Calculated properties

1. gillespite II (BaFeSi4O10), (001) surface plane, outermost layer Ba, subsurface 2 O: r²SCAN+U sphere-integrated magnetic moment of the topmost iron atoms 3.42 μB
2. beta-chromium phosphate, O–P antisite pair, charge: 0: r²SCAN+U (remark: ends as another defect, in which an exchanged atom lies far from the site that it was given) formation energy of a close antisite pair 12.09 eV
3. Ba3SrS4 [P4/mmm], (111) surface, ending in BaS over BaS and SrS, from the bulk band edges: HSE06 EA 1.85 eV
4. monoclinic GaAlO3, Si at the Ga position: r²SCAN with HSE06 band edges (0/+) level relative to the valence band maximum 5.08 eV, (0/+) level's depth below the conduction band minimum 0.05 eV